r2SCAN+rVV10 predicts that the band of the bend of CH bonded to two C and Hf (mixed with the rock of CH3 bonded to N; the 2nd highest in wavenumber of 5 such; 2 modes per cell) at the reacting site before the step O-Hf(C5H5)(NMe2)2* → O-HfH(C5H5)(NMe2)* + MeN=CH2 (earlier: HfCp(NMe2)3 binds at O-H and loses NMe2 as HNMe2) on hydroxylated α-cristobalite SiO2(101) (single silanols, 4.9 OH/nm²) (simulation cell of 1.6 nm²) (remark: such values missed their lab check in r2SCAN+rVV10) has an intensity-weighted mean harmonic frequency of 1090 cm⁻¹.

DFT (PBEsol) gives the band of the rock of CH3 bonded to N (mixed with the rock of CH3 bonded to C; the higher in wavenumber of 2 such; 2 modes per cell) at the reacting site after the step Si-H* + Hf(NEtMe)4 → Si-Hf(NEtMe)3* + HNEtMe on Si(100)-(2×1), with one H on each dimer atom (1.2 nm² cell) (remark: the product may have lower forms) an intensity-weighted mean harmonic frequency of 1206 cm⁻¹.